DFT results

| compound | system | method | remark | result |
|---|---|---|---|---|
| α-cristobalite SiO2(101) surface with 4.9 single silanol groups per nm² | band of the bend of OH bonded to Si (the higher in wavenumber of 2 such; one mode per cell) at the reacting site after the step O-H* + SiPh(OMe)3 → O-SiPh(OMe)2* + MeOH, supercell cross-section 1.6 nm² | DFT (PBEsol) | such values missed their lab check in r2SCAN+rVV10; the product may have lower forms | harmonic wavenumber 1050 cm-1 |
| freestanding (111)-oriented ZrO2 thin film 5 cation layers thick, cut from the ferroelectric orthorhombic Pca2_1 phase | polar c direction, ε_∥ = +3% (biaxial), each 49 Å² cell carrying 1 extra OH⁻ on its positive surface and 1 extra H⁺ on its negative surface | r²SCAN+rVV10 | not checked against measurements; sensitive to the arrangement of H | vacuum level at the polarization's positive face minus that at its negative face 0.79 eV; change in ionisation energy from the bare film (from the bulk band edge, mean of both faces) -0.38 eV |